Simulation summary

Within r²SCAN + T-matrix and Boltzmann transport, the platinum interstitial in beta-Si<sub>3</sub>N<sub>4</sub> (defect charge q = 0, n<sub>def</sub> = 1 × 10^20 cm^-3, orientation-averaged) (remark: this method missed its lab check; may not be converged in the phonon mesh; the change in the bonds probably reaches beyond the atoms calculated; this method makes the pure crystal's conductivity far too high) is found to have a lattice thermal conductivity at 200 K of 134 W/(m K), a lattice thermal conductivity at 400 K of 81.3 W/(m K) and a lattice thermal conductivity at 600 K of 56.6 W/(m K).

Within r²SCAN + T-matrix and Boltzmann transport, the cobalt interstitial in Si (charge state +1, 2 unpaired electrons, free-carrier scattering neglected, defect concentration 1 × 10²⁰ cm⁻³) (remark: this method missed its lab check on dopants that give free carriers; leaves out scattering by the defect's spin or reorientation) is found to have a lattice thermal conductivity at 200 K of 135 W/(m K), a lattice thermal conductivity at 400 K of 69.7 W/(m K) and a lattice thermal conductivity at 600 K of 47.9 W/(m K).

The nitrogen interstitial in zincblende Ge<sub>0.5</sub>Si<sub>0.5</sub> (ordered model, q = +1, n<sub>def</sub> = 1×10²⁰ cm⁻³, without phonon-carrier scattering) was studied in PBEsol (partly with r²SCAN force constants) + T-matrix and Boltzmann transport (remark: the same calculation in r2SCAN missed its lab check on dopants that give free carriers; rough, as its electronic state depends on the k-points; the real, disordered material conducts heat much less well; rough, as an atom is too loosely held to be harmonic; the force constants are rough), where its lattice thermal conductivity at 200 K equals 46.9 W/(m K), its lattice thermal conductivity at 400 K equals 29.3 W/(m K) and its lattice thermal conductivity at 600 K equals 22.4 W/(m K).

Within r²SCAN + T-matrix and Boltzmann transport, a tungsten dopant on an aluminum site in Al1 Sb1 (charge state +1, 2 unpaired electrons, free-carrier scattering neglected, defect concentration 1 × 10²⁰ cm⁻³) (remark: this method missed its lab check on dopants that give free carriers; the defect's scattering is probably a little low; leaves out scattering by the defect's spin or reorientation) is found to have a lattice thermal conductivity at 200 K of 29.3 W/(m K), a lattice thermal conductivity at 400 K of 18.4 W/(m K) and a lattice thermal conductivity at 600 K of 13.5 W/(m K).

Within PBEsol (partly with r²SCAN force constants) + T-matrix and Boltzmann transport, a molybdenum dopant on an indium site in As1 In1 (charge state +1, 2 unpaired electrons, free-carrier scattering neglected, defect concentration 1 × 10²⁰ cm⁻³) (remark: the same calculation in r2SCAN missed its lab check on dopants that give free carriers; the defect's scattering is probably a little low; leaves out scattering by the defect's spin or reorientation; the host's gap nearly or wholly closes in this functional) is found to have a lattice thermal conductivity at 200 K of 21.5 W/(m K), a lattice thermal conductivity at 400 K of 10.9 W/(m K) and a lattice thermal conductivity at 600 K of 7.00 W/(m K).

Within PBEsol (partly with r²SCAN force constants) + T-matrix and Boltzmann transport, a platinum dopant on a gallium site in As1 Ga1 (charge +1, defect conc. 1E20 cm-3, w/o free-carrier scattering) (remark: the same calculation in r2SCAN missed its lab check on dopants that give free carriers; the defect's scattering is probably a little low; rough, as its electronic state depends on the k-points; the force constants are rough; sensitive to a small gap between the defect's levels) is found to have a lattice thermal conductivity at 200 K of 16.9 W/(m K), a lattice thermal conductivity at 400 K of 10.7 W/(m K) and a lattice thermal conductivity at 600 K of 7.93 W/(m K).

Within PBEsol (partly with r²SCAN force constants) + T-matrix and Boltzmann transport, the silicon interstitial in beta-Ga<sub>2</sub>O<sub>3</sub> [C2/m] (charge state +4, free-carrier scattering neglected, defect concentration 1 × 10²⁰ cm⁻³, directionally averaged) (remark: the same calculation in r2SCAN missed its lab check on dopants that give free carriers; the defect's scattering is probably a little low; rough, as a distortion around the defect is nearly unstable) is found to have a lattice thermal conductivity at 200 K of 11.2 W/(m K), a lattice thermal conductivity at 400 K of 7.10 W/(m K) and a lattice thermal conductivity at 600 K of 5.36 W/(m K).

A germanium dopant on an arsenic site in Al1 As1 (charge state +1, 2 unpaired electrons, free-carrier scattering neglected, defect concentration 1 × 10²⁰ cm⁻³) was studied in r²SCAN + T-matrix and Boltzmann transport (remark: this method missed its lab check on dopants that give free carriers; the defect's scattering is probably a little low; leaves out scattering by the defect's spin or reorientation; rough, as its electronic state depends on the k-points; sensitive to a small gap between the defect's levels), where its lattice thermal conductivity at 200 K equals 46.1 W/(m K), its lattice thermal conductivity at 400 K equals 27.9 W/(m K) and its lattice thermal conductivity at 600 K equals 20.6 W/(m K).

Within HSE06 (partly with r²SCAN force constants) + T-matrix and Boltzmann transport, a silicon dopant on a zinc site in Te1 Zn1 (neutral, off-site Si, vacancy–interstitial-like, defect concentration 1×10²⁰ cm⁻³) (remark: the same calculation in r2SCAN missed its lab check) is found to have a lattice thermal conductivity at 200 K of 13.1 W/(m K), a lattice thermal conductivity at 400 K of 7.76 W/(m K) and a lattice thermal conductivity at 600 K of 5.40 W/(m K).

A rhodium dopant on a zinc site in O1 Zn1 (defect conc. 1E20/cm³, zero charge, 3 unpaired e⁻, directional avg.) was studied in HSE06 (partly with r²SCAN force constants) + T-matrix and Boltzmann transport (remark: the same calculation in r2SCAN missed its lab check; leaves out scattering by the defect's spin or reorientation), where its lattice thermal conductivity at 200 K equals 55.5 W/(m K), its lattice thermal conductivity at 400 K equals 27.1 W/(m K) and its lattice thermal conductivity at 600 K equals 17.6 W/(m K).

Within r²SCAN + T-matrix and Boltzmann transport, a tin dopant on an antimony site in Ga1 Sb1 (charge -1, defect conc. 1E20 cm-3, w/o free-carrier scattering) (remark: this method missed its lab check on dopants that give free carriers; the defect's scattering is probably a little low) is found to have a lattice thermal conductivity at 200 K of 50.6 W/(m K), a lattice thermal conductivity at 400 K of 23.6 W/(m K) and a lattice thermal conductivity at 600 K of 14.6 W/(m K).

Si on N's site in wurtzite GaN [P63mc] (neutral, 1 unpaired electron, 1e20 defects/cm³, averaged over directions) was studied in HSE06 (partly with r²SCAN force constants) + T-matrix and Boltzmann transport (remark: the same calculation in r2SCAN missed its lab check; leaves out scattering by the defect's spin or reorientation; the change in the bonds probably reaches beyond the atoms calculated; from a small supercell, whose images affect the defect strongly), where its lattice thermal conductivity at 200 K equals 96.1 W/(m K), its lattice thermal conductivity at 400 K equals 61.9 W/(m K) and its lattice thermal conductivity at 600 K equals 47.8 W/(m K).